formula; symmetry; case; theory; remark; EA [eV]
(110)-oriented AuKC2 surface; #123; 12.0 Å thin film; BEEF-vdW; -; 3.05
(100)-oriented tetragonal AuCsBr3 perovskite surface; -; 7.6 Å thin film; DFT (PBEsol); -; 5.02
RbBS2; -; (11-20) film, about 8 Å thick; sX-LDA; -; 1.28
(010)-oriented MnKCl3 surface; #11; 7.8 Å thin film; hybrid DFT (HSE06); not the ground state; 1.88
(001)-oriented Bi2SO6 surface; #15; 7.8 Å thin film; DFT (r2SCAN); -; 2.54
TlHF2; -; film, in (100) orientation,, ~9 Å thick, indexed on the ordered crystal's axes, outermost F replaced by Br; DFT (r2SCAN); -; 4.67
(001)-oriented Cs2S surface; #62; 15.4 Å thin film; hybrid DFT (HSE06); -; 0.81
TaNaBr6; #12; two-dimensional structure, 2-layer; SG4; -; 4.79
KNaZnSe2; -; (001) film, about 8 Å thick (on the ordered crystal's own axes); DFT (PBEsol); -; 2.71
(100)-oriented CaCsBr3 surface; #63; 8.6 Å thin film; DFT (PBEsol); -; 2.30
(11-20)-oriented Al2B2P3Sb surface; #160; 3.7 Å thin film; DFT (r2SCAN); -; 4.23
(11-20)-oriented AlCaAsO surface; #186; 5.8 Å thin film; hybrid DFT (HSE06); -; 2.59
(010)-oriented LaSbP2 surface; #8; 4.0 Å thin film; HLE17; -; 5.70
(010)-oriented ScY2N3 surface; #71; 9.5 Å thin film; DFT-LDA; -; 3.45
BiSBr; #11; two-dimensional structure, 5-layer; rVV10; -; 5.28
(100)-oriented ZnHg2S3 surface; #36; 6.0 Å thin film; r²SCAN+D3(BJ); -; 4.08
(100)-oriented PdCs2S2 surface; #36; 3.7 Å thin film; HSE12+SOC; -; 2.07
(110)-oriented ordered Cd0.5Zn0.5S surface; #122; 4.0 Å thin film; hybrid DFT (HSE06); -; 3.28
Zn3SeTe2; P63mc; (10-10) surface, 3.6 Å film; DFT (r2SCAN); -; 3.21
(101)-oriented Rb2TeAt6 surface; #87; 6.7 Å thin film; hybrid DFT (HSE06); -; 4.00
InAl4P4As; Imm2; (100) surface, 7.9 Å film; r²SCAN+D4; -; 4.16
(100)-oriented In6PSb5 surface; #5; 6.8 Å thin film; DFT-LDA; -; 4.51
Li2O; Pnma; (010) surface, 4.6 Å film; DFT (PBEsol); -; 1.35
(11-20)-oriented MnScCsBr6 surface; #149; 6.8 Å thin film; DFT (r2SCAN); -; 3.63
(100)-oriented KNOF2 surface; #62; 3.4 Å thin film; DFT (r2SCAN); -; 2.63
(110)-oriented ordered FrBr0.4I0.6 surface; #12; 10.1 Å thin film; MGGAC; -; 0.84
(100)-oriented ordered PbSe0.8Te0.2 surface; #139; 8.7 Å thin film; BEEF-vdW; -; 3.94
HCdOF; -; film, in (010) orientation,, thickness: approx. 11 Å, indexing: ordered cell; N12-SX; -; 3.90
(010)-oriented YO2 surface; #12; 9.3 Å thin film; hybrid DFT (HSE06); -; 1.05
(11-20)-oriented InCdSbSe surface; #160; 11.2 Å thin film; TASK; -; 3.39
(010)-oriented Au2Rb2SeTe surface; #38; 10.5 Å thin film; hybrid DFT (HSE06); doubtful: the cells may differ in a second way, such as a distortion that only some of them made, so their differences needn't come from the stated change; 2.23
(001)-oriented TlCl surface; #225; 12.7 Å thin film; DFT (r2SCAN); -; 2.32